Q: What does DFT-PBEsol give for Fe5Ru4Si3 (space group Imm2) (on the lattice of Fe5Co4Si3)?
A: The density of states within about 0.4 eV of the Fermi level is 0.770 states/eV per atom, the spin polarisation near the Fermi level is 16.22 % and the largest spin moment on one atom is 2.490 μB.

Q: What does TM give for Sn₄As₃P (space group Pm3̄m, no. 221)?
A: The volume is 22.5 Å³ per atom.

Q: What does rVV10 give for C₇H₆N₄Se (space group P1̄, no. 2)?
A: The volume is 10.8 Å³ per atom.

Task: estimate the MACE-MPA-0 (machine-learned potential) result for Sc₂FeAlC (space group P4/mmm, no. 123).
Answer: shear modulus (Hill average) 70.00 GPa, Young's modulus (Hill average) 172.3 GPa, elastic constant C11 227.2 GPa, elastic constant C12 40.58 GPa, elastic constant C13 49.29 GPa and elastic constant C33 226.6 GPa

Task: estimate the HISS result for Ag2Li2MoO4 (space group C2/m) (on the lattice of Na2Li2MoO4).
Answer: largest spin moment on one atom 0.612 μB

Task: estimate the GW (G0W0 from r2SCAN) result for a sheet of Ge2SeTe (+0.75% biaxial strain in its plane).
Answer: theoretical band gap 1.08 eV

Q: What does DFT-PBEsol give for MoCo2Pt (space group P4/mmm)?
A: The longitudinal speed of sound in a polycrystal is 5.942 km/s, the transverse speed of sound in a polycrystal is 3.226 km/s and the elastic Debye temperature is 462.4 K.

Task: estimate the r2SCAN+D3(BJ) result for LiS (lithium disulfide) (space group F4̄3m, no. 216).
Answer: volume 20.0 Å³ per atom

Task: estimate the HSEsol result for Pb₂MgZnSe₄ (space group Pmmm, no. 47).
Answer: density of states within about 0.2 eV of the Fermi level 0.089 states/eV per atom

Task: estimate the DFT-HSE06 result for GeTa₄C₄Sn (space group I4̄, no. 82).
Answer: density of states within about 0.2 eV of the Fermi level 0.385 states/eV per atom

Task: estimate the DFT-r2SCAN result for Sr₂TaNO₃ (space group Immm, no. 71) (pressure: 8 GPa) (remark: doubtful).
Answer: mean electron mass 0.27 electron masses

Task: estimate the DFT-r2SCAN result for Ti2PdCuGa4 (space group Amm2).
Answer: density 7.431 g/cm³, mean distance to the nearest neighbour 2.543 Å, lattice constant a 6.219 Å, lattice constant b 4.005 Å, lattice constant c 9.772 Å and mean distance from the Cu site to its 9 nearest neighbours 2.610 Å

Q: What does HISS give for CrCo₄Ga₃ (space group P4/mmm, no. 123) (pressure: 8 GPa)?
A: The net moment is 0.80 μB per atom.
In the lab, CoCr0.25Ga0.75 (alloy) at ambient pressure shows a saturation moment per atom of 0.35 μB (0 K, quenched, bulk magnetic measurements).

Task: estimate the DD-RSH-CAM result for Ca₆SO₂F₆ (space group P3̄1m, no. 162).
Answer: theoretical smallest direct gap 7.862 eV

Q: What does DFT-r2SCAN give for Au₃Cu₂ (space group P3̄m1, no. 164)?
A: The volume is 16.4 Å³ per atom.

Q: What does HSE06+BSE give for OF₂ (oxygen difluoride) (space group P4₂/mnm, no. 136)?
A: The binding energy of the lowest direct exciton is 2.365 eV and the energy of the lowest bright exciton is 2.536 eV.